Q: What does r2SCAN+U give for MnTiIrO6 in Pmn21?
A: The atomic volume is 10.3 Å3/atom.

Task: estimate the Boltzmann equation in r2SCAN result for Y12Fe5Pb in Immm, #71 (temperature: 300).
Answer: mean phonon Γ/ω at 300 K (r2SCAN BTE) 1.54 % and Wigner coherence term as a fraction of the total lattice thermal conductivity at 300 K (r2SCAN, Boltzmann transport) 10.51 %

Measurements on AlN (P63mc) find a cohesive energy of 1113 kJ/mol, or 5.768 eV per atom (heats of formation).
Q: What does diffusion Monte Carlo on cohesion (with LDA's fixed nodes) give for 2H-AlN?
A: The cohesive energy E_coh from diffusion quantum Monte Carlo is 5.83 eV per atom.

Task: estimate the r2SCAN+U result for Cr2Si5O12 in P1.
Answer: density 2.75 g cm⁻³

Task: estimate the r2SCAN+U result for Ba3Ni2O5 in P4/mmm.
Answer: atomic volume 18.8 Å3/atom

Task: estimate the r²SCAN result for Ir2SiO6 in P42/mnm, #136.
Answer: formation enthalpy -1.49 eV per atom

Task: estimate the r²SCAN result for LiFeTe2 in P-3m1.
Answer: bulk modulus K 38 GPa

In the lab, S (monoclinic, P21/c) shows a formation enthalpy of 0.3 kJ/mol (298 K, relative to rhombic S).
Q: What does rev-vdW-DF2 give for S in P21212, #18?
A: The formation enthalpy is 0.01 eV per atom.

Q: What does r²SCAN give for Ga5Ge2Bi in P21?
A: The atomic volume is 22.6 Å3/atom.

Task: estimate the GGA-PBEsol result for PtB in P63/mmc.
Answer: bulk modulus K 284 GPa

Q: What does r²SCAN give for Cd3Sn in Pm-3m, #221?
A: The formation enthalpy is 0.10 eV per atom.

Task: estimate the r2SCAN+rVV10 result for Pd3SnO5 in P2/m, #10.
Answer: density 7.79 g cm⁻³, E_compound − E_competing phases 46 meV atom⁻¹, E_coh per atom 4.46 eV per atom and electronic density of states at the Fermi level N(E_F) 0.11 per eV per atom